## wurtzite AlN (space group P63mc), C on N's site next to Mg on Al's site, charge +1, spin 1/2, about C1 symmetry, nucleus: N with 4 Al at 1.85 to 1.90 Å, 3.09 Å from the atom with the most spin
DD-PBE0 on HSE06 geometries results
remark: this charge is never the stable one
¹⁴N isotropic hyperfine coupling constant: 7.18 MHz
¹⁴N anisotropic hyperfine constant b (A∥ = a + 2b): 2.25 MHz
¹⁴N quadrupole coupling constant e²qQ/h: -0.33 MHz
site spin magnetisation (Voronoi-cell integration): 0.041 electrons